Computed values

[r2SCAN+U+rVV10] Ca3CoHfO6 (C2/c, monoclinic): highest magnetic moment on any atom = 2.60 μB, J_s = 0.00 T, E(lowest non-FM order) − E(FM) = -1 meV per magnetic atom
[DFT-r2SCAN] rocksaline MgMoN2, (0001) facet (remark: may be polar): surface energy = 3.79 J/m^2